First-principles data

With transition-state theory on r2SCAN+rVV10 (no better than guessing on published processes), we obtain for the initial uptake of tricarbonyl(2,3-dimethylbutadiene)ruthenium after the inhibitor acetic acid (100 Pa; a layer with a one-molecule gap in each cell wherever it stays) on clean Ru(0001) compared with amorphous SiO2 with an OH density of 4.1 nm⁻² (P_prec = 10 Pa) (remark: this method missed its lab check on sticking probabilities; first steps on ideal surfaces, not a film's selectivity; one patch of a glass that a learned potential made; the limits are for a further step that takes 1 s or no time; the slab has a lower form; this approach missed its lab check on selectivity; uptake on Ru(0001) is rough; uptake on SiO2 may be too high) a lower limit of log10 of the uptake rate on Ru(0001) over that on SiO2 (150 °C) of -10.6, a lower limit of log10 of the uptake rate on Ru(0001) over that on SiO2 (250 °C) of -9.0, a upper limit of log10 of the uptake rate on Ru(0001) over that on SiO2 (150 °C) of -9.3 and a upper limit of log10 of the uptake rate on Ru(0001) over that on SiO2 (250 °C) of -5.8.